{"compound": "an N vacancy near the interface of SiO2 on GaN(1-100)", "system": "6.2 Å into the GaN from interface 1, at a site bonded to 4 Ga", "method": "HISS", "remark": "one site in one model; a metastable level in HSE06; the same calculation in HSE06 missed its lab check", "defect transition level (+3/+2) above E_V of GaN [eV]": 0.82, "defect transition level (+2/+1) above E_V of GaN [eV]": 0.79}